DFT results

1. Ag3Sn (Pmmn), (100) surface, 7.2 Å film: GGA-PBEsol surface energy 0.8 J/m2
2. cubic FeSbV (110), 8.2 Å thick film: MACE-MPA-0 (machine-learned potential) surface energy 1.3 J/m2
3. rock-salt ScN (Fm-3m), (001) surface, 9.0 Å film: GGA-PBEsol surface energy 1.4 J/m2
4. bcc Mo (001), 9.5 Å thick film: MACE-MPA-0 (machine-learned potential) surface energy 3.2 J/m2; vs experimental value: Mo (Im-3m): mean surface energy 2.6 J/m²
5. ilmenite CdO<sub>3</sub>Ti (10-11) (R-3, no. 148), 4.3 Å thick film: r²SCAN surface energy 1.1 J/m2
6. tetragonal ordered Cd<sub>0.5</sub>Zn<sub>0.5</sub>Te (110) (I-42d, no. 122), 8.9 Å thick film: PET-OMat-S (machine-learned potential) surface energy 0.2 J/m2
7. orthorhombic CuMgSe<sub>2</sub> (100) (Pmn2<sub>1</sub>, no. 31), 8.0 Å thick film: GGA-PBEsol surface energy 0.4 J/m2
8. NiSb2 (Pnnm), (001) surface, 11.7 Å film: GGA-PBE surface energy 0.8 J/m2